First-principles data

In at the Σ5 (310)[001] symmetric tilt grain boundary in fcc Ir, substituting for Ir 2.9 Å from the boundary plane, one solute atom per 0.94 nm²; r²SCAN (remark: this method missed its lab check); segregation energy from a substitutional site in bulk Ir (negative if bound) 0.05 eV